Calculated properties

- TaNbCu3Al3 in No. 99, (001) in-plane biaxial strain of -3%: r2SCAN+D3(BJ)-ATM cell volume per atom 14.1 Å3/atom
- HgIn2TeSe3 in No. 8: PET-OMAD-S (machine-learned potential) cell volume per atom 30.0 Å3/atom
- ReB2-type ruthenium diboride: RPA@r2SCAN formation energy per atom -0.25 eV atom⁻¹
- CaIn2PbIBr5 in P1: HSE06 hybrid DFT calculated band-gap energy 3.68 eV
- TaHfMoRh in No. 99, lattice parameters set to TaNbMoRh values: WC electronic density of states near the Fermi level (within about 0.2 eV) 0.520 states/eV per atom
- SnSi6C in Cm: PET-OMAD-S (machine-learned potential) cell volume per atom 18.3 Å3/atom
- ordered Ga0.75Al0.25P in No. 8: PBE0 calculated band-gap energy 2.06 eV
- CrAg5 in No. 65: AM05 electronic density of states near the Fermi level (within about 0.4 eV) 0.341 states/eV per atom, largest atomic spin magnetic moment 3.829 μ_B
- scandium aluminate (ScAlO3) in No. 167: r2SCAN meta-GGA (remark: without LO-TO splitting) highest phonon wavenumber at q = 0 (without LO–TO splitting) 771 1/cm
- Sn3Pb3Si2 in No. 156: PET-OMat-S (machine-learned potential) cell volume per atom 34.5 Å3/atom
- ordered Zn0.4Cd0.6S0.6Te0.4 in No. 5: r2SCAN meta-GGA average ε∞ 6.567, polarization-averaged long-wavelength refractive index 2.563
- Rb2ZnI3Cl in No. 71: DFT-LDA average electron effective mass 0.41 m_0